crystal, space group, method, real dielectric function ε1(633 nm), ε2 at 633 nm
YCoC₂, "Cmcm, No. 63", DFT (r2SCAN), 5.4, 17
HfNi₄Ir, "F4̄3m, No. 216", DFT (r2SCAN), -3.9, 24
Y₂PCl₂, "P3̄m1, No. 164", r²SCAN+rVV10, 5.0, 0.29
Ba₂YSe₃, "P3̄m1, No. 164", r²SCAN+rVV10, 2.2, 0.55
PrAu₂Al₂, "P4/nmm, No. 129", DFT (r2SCAN), -4.4, 11
Ca₂Ir, "I4/mcm, No. 140", DFT (r2SCAN), 0.13, 11
PdPt₆Cu₅, "P2/m, No. 10", DFT (r2SCAN), -15, 18
Ca₂Au₆Sn, "P3̄m1, No. 164", DFT (r2SCAN), -15, 17